Calculated properties

Compound	Symmetry	Functional	Bulk modulus [GPa]
CaZnF4	I41/a	DFT (PBEsol)	74
trigonal Sc2IrO6	P321	DFT (r2SCAN)	172
CaAl9ZrO15(BO3)	P63/m	DFT (r2SCAN)	219
tetragonal MgCdSe2	I-42d	DFT (r2SCAN)	50
AgZnGaS3	Cm	r²SCAN+rVV10	75
BaMnP2O7	P-1	r²SCAN+U	60
monoclinic ScGa7N8	Cm	DFT (r2SCAN)	187
TlTiSbO6	P312	r²SCAN+U+rVV10	159
monoclinic CaSc2Te4	C2/m	r²SCAN+rVV10	35
orthorhombic Y3RuGe2	Pnma	DFT (PBEsol)	82
orthorhombic Pt2NiGe	Fmmm	DFT (r2SCAN)	214
monoclinic CaV4O6	P21/m	r²SCAN+U	175